Calculations on ZrAuCuZn [F-43m] with PBEsol yield a cell volume per atom of 16.0 Å3/atom. With SevenNet-l3i5 (machine-learned potential), we obtain for ZnInAlSeTe3 [P1] a bulk modulus of 29 GPa. With r²SCAN, we obtain for CsNa4Cl5 [Immm] a cell volume per atom of 26.9 Å3/atom. With MS0, we obtain for Cs2SrMgBr6 [Fm-3m] a cell volume per atom of 36.6 Å3/atom. Calculations on LaPd2Al3 [P6/mmm] with r²SCAN yield a density of states N(E) averaged over approximately EF ± 0.2 eV of 0.430 states/eV per atom, an intraband plasma frequency ωp (isotropic average) of 5.533 eV, a bare in-plane plasma frequency ωp,ab of 5.737 eV, a Drude ħω_p (c-axis component) of 5.100 eV, a product of resistivity and electron mean free path, averaged over directions of 12.00 10⁻¹⁶ Ω m² and a ρλ perpendicular to the c-axis of 10.75 10⁻¹⁶ Ω m². With r²SCANh, we obtain for Na2CdBr4 [Cmmm] a theoretical direct gap Eg,dir of 4.459 eV. With r²SCAN, we obtain for HgAlPSe [R3m] a heat of formation of -0.48 eV/atom. Calculations on MgCdSe2 [Pmc2_1] with PET-OMAD-S+D3(BJ) (machine-learned potential) yield a direction-averaged lattice contribution to the thermal conductivity at 300 K of 3.183 W/(m·K) and an average κL at 300 K (isotopically pure) of 3.241 W/(m·K). With HSE06, we obtain for PbCdSn2S4 [C2/m] a theoretical direct gap Eg,dir of 1.438 eV. Calculations on Co4PtNi [P6/mmm] (at 12 GPa) with LDA yield a magnetization M of 1.29 μB per atom. With HSE06, we obtain for IrPdCuAl [F-43m] (-1% uniaxial strain along [110]) a density of states N(E) averaged over approximately EF ± 0.2 eV of 0.268 states/eV per atom, an avg. Fermi velocity vF of 7.429 10⁵ m/s, a strain energy of 1.014 meV atom⁻¹ and a uniaxial stress (+ tensile, − compressive) of -2.280 GPa. With mBEEF, we obtain for Hf3TaN4 [P4/mmm] (in the unit cell of Hf3ZrN4) a density of states N(E) averaged over approximately EF ± 0.2 eV of 0.291 states/eV per atom. Calculations on CuAg2SnTe4 [I-42m] with r²SCAN yield a crystal density of 6.105 g/cm³, a ⟨dNN⟩ of 2.645 Å, an a of 6.146 Å, a c of 13.08 Å and an average distance from the Cu site to its 4 nearest neighbors of 2.567 Å. Calculations on Nb5Zn [P-62m] (in the unit cell of Zr5Zn) with PBEsol (remark: without LO-TO splitting) yield a highest optical phonon frequency at Γ of 141 1/cm. With PBEsol+D3, we obtain for Zn3SSe2 [I-4m2] (+1.6% biaxial strain in the (001) plane) a cell volume per atom of 20.8 Å3/atom. With HSE06, we obtain for SrPt2ZnCd [I-4m2] a density of states N(E) averaged over approximately EF ± 0.2 eV of 0.315 states/eV per atom. With r²SCAN, we obtain for SnPbAuBr7 [P1] (remark: doubtful) an effective mass of electrons of 1.33 m₀. Calculations on AgBO2 [I-42d] with PET-MAD-S 1.6 (machine-learned potential) (remark: without LO-TO splitting) yield a highest optical phonon frequency at Γ of 981 1/cm. Calculations on CuAgGa2O4 [P2/m] with PBEsol yield a Voigt–Reuss–Hill shear modulus of 55.03 GPa, a VRH Young's modulus of 148.1 GPa, a maximum zone-centre vibrational frequency of the computational cell of 677.1 1/cm, a mixing energy relative to CuGaO2 and AgGaO2 in the R-3m structure of 13.66 meV atom⁻¹, a Poisson's ratio from the Hill-averaged bulk and shear moduli of 0.346 and a longitudinal wave velocity of the polycrystalline aggregate of 5.860 km s⁻¹. Calculations on Na2PbHgCl6 [R3] with HSE06 yield a theoretical direct gap Eg,dir of 3.766 eV. Calculations on MoPtNi2 [Pmm2] with PBEsol yield a bulk resistivity at room temperature of 29.4 micro-ohm cm. With r²SCAN, we obtain for WPt3 [I4/mmm] a theoretical bandgap of 0.00 eV. With r²SCAN, we obtain for Hf3Al2B4 [R32] a minimum optical phonon frequency ω_min at the Γ point (imaginary modes negative) of 114.2 1/cm. Calculations on TiFe2Pb [Fm-3m] with PBEsol yield a bulk modulus of 191 GPa. Calculations on wurtzite AlP [P63mc] (+1.6% biaxial strain in the (0001) plane, other dimensions held) with HSE06 yield a theoretical bandgap of 2.67 eV. As measured, unstrained AlP (phase not stated) has a band gap of 2.45 eV (approximate). With r²SCAN, we obtain for Al3PSb2 [P3m1] (+1.6% uniaxial strain along [0001]) a cell volume per atom of 26.6 Å3/atom. Calculations on ScGaAl2N4 [R3m] (biaxial ε∥ = +0.75%, (0001) plane) with r²SCAN yield an a of 3.217 Å, a c of 31.59 Å, a crystal density of 3.953 g/cm³, a ⟨dNN⟩ of 1.934 Å, a min. Sc–1NN distance of 2.032 Å and a longest Sc–X distance (X = first-shell neighbor) of 2.129 Å. Calculations on Sr2CN2F2 [P-3m1] (+1% [1-100] uniaxial strain, lateral dimensions fixed) with optPBE-vdW yield a strain energy of 0.317 meV atom⁻¹ and a uniaxial stress (+ tensile, − compressive) of 0.907 GPa. With HSE06, we obtain for beta-cristobalite SiO2 [I-42d] (-1% uniaxial strain along [110]) a theoretical bandgap of 7.72 eV. In the lab, unstrained SiO2 (phase not stated) shows a band gap of 9.0 eV (indirect). Calculations on CCl4 [I-42m] with AFQMC yield an E_coh of 2.851 eV/atom. With MS-PBEl, we obtain for HfZnNiAl [F-43m] a cell volume per atom of 14.7 Å3/atom. Calculations on AgAl2S3I [Cm] (in the unit cell of AgGa2S3I) with HSE06 (remark: without LO-TO splitting) yield a highest optical phonon frequency at Γ of 462 1/cm.